DFT results

HSE06 run on Ba5Ge2Bi (I4/mcm) finished: density of states within about 0.4 eV of the Fermi level = 0.353 states/eV per atom
r2SCAN run on Y3Al (Pm-3m), (111) slab, slab thickness = 8.2 Å finished: density of states within about 0.2 eV of the Fermi level = 1.145 states/eV per atom
WC run on Sr3InO (P63/mmc), (10-10) slab, slab thickness = 12.6 Å finished: work function = 2.14 eV
HSE03 run on La3Bi2Se (P-3m1), (10-10) slab, slab thickness = 15.7 Å finished: work function = 3.03 eV
HSE06 run on La3In2Ga2 (C2/m), (010) slab, slab thickness = 8.3 Å finished: density of states within about 0.2 eV of the Fermi level = 0.657 states/eV per atom
HSE12s+SOC run on Cs2ZnSnTe4 (I-42m) finished: computed smallest direct gap = 2.103 eV
SOGGA11 run on YCuSnS3 (Ama2) finished: mean electron effective mass = 0.86 m_e
r2SCAN run on Ag2GaAl4 (R-3m), Cd substituting for Ag, 1 in 8 finished: density of states within about 0.4 eV of the Fermi level = 0.306 states/eV per atom
optB86b-vdW run on Hf2GeAs3 (P-4m2), Ge_As (q = 0) (8-fold site), 24-atom supercell, referenced to the pure elements (remark: doubtful: it includes the strain energy of another functional's geometry) finished: formation energy = 0.27 eV
r2SCAN run on Zr5Sn3S (P63/mcm), V_Zr (q = 0) (17-fold site), 36-atom supercell finished: density of states within about 0.4 eV of the Fermi level = 0.469 states/eV per atom
optPBE-vdW run on Pd4AuCu, (110) film, about 12 Å thick, with Cd for the outermost Au finished: work function = 5.10 eV
LAK run on ScBi3Se4TeS (Cm) (remark: doubtful: it includes the strain energy of another functional's geometry) finished: formation energy = -0.62 eV/atom
HSEsol run on VNbO4 (I-4m2) finished: largest spin moment on one atom = 1.656 μB
HSE06 run on MgCdSe2 (P-4m2) finished: volume = 27.6 Å³/atom
r2SCAN run on SrSnO3 (Imma), Ti substituting for Sr, 1 in 8 finished: substitution energy = 3.25 eV
r2SCAN run on LaHfSbO6 (P312) finished: mean electron effective mass = 0.55 m_e
HSE06 run on ordered Cd0.5Hg0.5S0.5Se0.5 (Pmn21), (100) slab, slab thickness = 6.3 Å finished: surface energy = 0.24 J/m2
MS-B86bl run on Zn6S2Se3Te (P-4m2), V_Se (q = 0) (site 2 of 2), 24-atom supercell, referenced to the pure elements (remark: doubtful: it includes the strain energy of another functional's geometry) finished: formation energy = 3.28 eV
HSE06 run on PdPtSn (P-62m), Zn_Sn (next to 6 Pd and 3 Pt), 1 out of 9 finished: density of states within about 0.4 eV of the Fermi level = 0.260 states/eV per atom
r2SCAN run on CaPt2AlSi (P4/nmm), V_Pt (q = 0) (4-fold site), 30-atom supercell finished: density of states within about 0.4 eV of the Fermi level = 0.476 states/eV per atom
SCAN+rVV10 run on NaCl-type americium monophosphide finished: density of states within about 0.2 eV of the Fermi level = 1.596 states/eV per atom, mean Fermi velocity = 1.521 10⁵ m/s, spin polarisation near the Fermi level = 99.99 %, largest spin moment on one atom = 6.195 μB
BEEF-vdW run on NiCu3 (Pmmn), (001) slab, slab thickness = 12.9 Å (remark: doubtful: it includes the strain energy of another functional's geometry) finished: surface energy = 1.44 J/m2
r2SCAN run on YSc2O4 (Cmcm), O_i (q = 0), 42-atom supercell finished: density of states within about 0.4 eV of the Fermi level = 0.133 states/eV per atom
PET-OMat-S (machine-learned potential) run on RbSe3 (P-1) finished: formation energy = -0.52 eV/atom
PBEsol run on Pd4Si, (101)-cut slab, approx. thickness 9 Å, Ag instead of the outermost Pd finished: work function = 4.52 eV
TM run on MAX-phase niobium gallium carbide, O_C, 1 out of 8 (remark: doubtful: it includes the strain energy of another functional's geometry) finished: substitution energy = -1.19 eV
LDA run on Sc3In2GaN6 (P-3m1), P substituting for N (next to 3 Ga and 3 In), 1 in 18 finished: computed widest gap near the Fermi level = 0.504 eV, computed gap between filled and empty levels = 0.504 eV
HSE06 run on hexagonal tungstic oxide (P6/mmm), Mn_W, 1 out of 6 (remark: doubtful: the k-mesh, or the interpolation on it, may be too coarse) finished: computed gap between filled and empty levels = 0.239 eV
PBEsol run on TbTi2Ga4 (I4/mmm), (101) slab, slab thickness = 4.2 Å finished: density of states within about 0.2 eV of the Fermi level = 1.861 states/eV per atom, spin polarisation near the Fermi level = -45.20 %, largest spin moment on one atom = 5.960 μB
HSE06 run on barium zinc oxide (BaZnO2) (Pna21), (100) slab, slab thickness = 9.5 Å finished: ionization energy = 3.49 eV
HSE06 run on GaTaO4 (C2/m), (110) surface, 7.2 Å film finished: surface energy = 0.76 J/m2
PET-OMat-S (machine-learned potential) run on beta-MoSi2 (P6222), C substituting for Si, 1 in 18 finished: substitution energy = 3.59 eV